DFT results

* the reaction AlH3Cl* → AlH3* + Cl* on Ru(0001): r²SCAN+rVV10//rev-vdW-DF2 (remark: this method puts whole depositions too far uphill) reaction energy (each species adsorbed separately) 0.38 eV
* the reaction CH2CH* → C2H2* + H* on Si-terminated MnP-type RhSi(011) (axes b < a < c): optB88-vdW//rev-vdW-DF2 (remark: not checked against measurements) reaction energy (each species adsorbed separately) 0.10 eV
* the reaction Mo(cyclo[CCHCHCHCH])* → Mo* + cyclo[CCHCHCHCH]* on Si-terminated tetragonal MoSi2(112): RPBE//rev-vdW-DF2 (remark: this method puts whole depositions too far uphill) reaction energy (each species adsorbed separately) 2.17 eV
* surface reaction CH2(ads) + O(ads) → CH(ads) + OH(ads) on Mo(110): optB88-vdW//rev-vdW-DF2 (remark: not checked against measurements) reaction energy (each species adsorbed separately) 0.35 eV
* surface reaction CH2CHCHO(ads) + O(ads) → CH2CHCO(ads) + OH(ads) on Rh(111): optB88-vdW//rev-vdW-DF2 (remark: not checked against measurements) reaction energy (each species adsorbed separately) 0.09 eV
* clean Cu(111), reaction HfCp(NMe2)3 → C11H22HfN3* + H* (by C-H scission; HfCp(NMe2)3 = (cyclopentadienyl)tris(dimethylamido)hafnium) at a full inhibitor layer of ethanol (bound by EtOH → C2H5O* + ½ H2; 4.7 per nm²), 1.48 nm² cell: r²SCAN+rVV10 (remark: not checked against measurements; a product has no bond to the surface, and might desorb; the inhibitors move aside, over an unknown barrier) reaction energy (from the separated reactants to the adsorbed products) 0.61 eV
* elementary step *CoF → *Co + *F on Co(0001): rev-vdW-DF2 (remark: this method puts whole depositions too far uphill) reaction energy (each species adsorbed separately) 0.32 eV
* a-SiO2 slab with 4.1 surface OH per nm², reaction O-[C3H9Si]* + Hf(NEtMe)4 → O-Hf(NEtMe)3* + [C3H9Si]NEtMe (Hf(NEtMe)4 = tetrakis(ethylmethylamido)hafnium) at a full inhibitor layer of (dimethylamino)trimethylsilane (bound by SiMe3(NMe2) + H* → SiC3H9* + C2H7N; 2.8 per nm²), 1.45 nm² cell: optB88-vdW//r²SCAN+rVV10 (remark: not checked against measurements; one patch of a glass that a learned potential made; the slab has a lower form) reaction energy (from the separated reactants to the adsorbed products) -0.55 eV, reaction energy (from the separated reactants to the separated products) -0.39 eV